DFT results

1. HfO2 (Pca21), Ta substitutional on Hf, charge 0, spin 1/2, about C1 symmetry, nucleus: Ta with 7 O at 2.02 to 2.25 Å, part of the defect and with the most spin: DD-PBE0 on HSE06 geometries (remark: transition-metal guests' couplings missed their lab check; much of the isotropic part may be the PAW potential's error; the PAW potential made test molecules' isotropic parts too large; the electron may be partly the host's own; the orbital term is left out, and may be large; the isotropic part lacks core polarization) isotropic hyperfine coupling constant of ¹⁸¹Ta -549 MHz